DFT results

We ran PBEsol on rescaled r2SCAN geometries on Br trapped at a vacancy of Ru in RuAl in Pm-3m (remark: not checked against measurements; the small cell strains the interstitial, raising its energy) and found that its log10 of the vacancy-to-host-atom ratio at which half of the bromine is trapped at 100 °C is -72.4, its log10 of the vacancy-to-host-atom ratio at which half of the bromine is trapped at 400 °C is -40.7 and its log10 of the vacancy-to-host-atom ratio at which half of the bromine is trapped at 800 °C is -26.0.

When Br trapped at a vacancy of Al in AuAl₂ in Fm-3m is calculated with PBEsol on rescaled r2SCAN geometries (remark: not checked against measurements; the lowest interstitial has a host atom off its site, which may take a high barrier to reach; in the undisturbed crystal it would dissolve less, bind to vacancies much more strongly and perhaps move faster), the log10 of the vacancy-to-host-atom ratio at which half of the bromine is trapped at 100 °C is -35.6, the log10 of the vacancy-to-host-atom ratio at which half of the bromine is trapped at 400 °C is -19.6 and the log10 of the vacancy-to-host-atom ratio at which half of the bromine is trapped at 800 °C is -12.2.